Simulation summary

When AsNO (#145) (at the lattice parameters of PNO) is calculated with HSE06+BSE, the electron–hole binding energy of the lowest direct excitonic state is 0.396 eV, the photon energy of the first optically allowed exciton resonance is 4.156 eV and the refractive index at 589 nm including excitonic effects is 2.176.